Computed values

When Ta₅Co in Cmmm is calculated with r²SCAN, the net spin moment is 0.13 μB per atom.
We ran r2SCAN+rVV10 on Li₂Tl₂NpTe₄ in C2/m and found that its net spin moment is 0.00 μB per atom.